Calculated properties

Task: estimate the SevenNet-0 (machine-learned potential) result for O4SnTi (P-3m1) (at a pressure of 2 GPa).
Answer: mean atomic volume 27 Å³/atom

Task: estimate the GGA-PBEsol result for In2N4ScY (R-3m) (-4.5% [11-20] uniaxial strain).
Answer: mean atomic volume 12 Å³/atom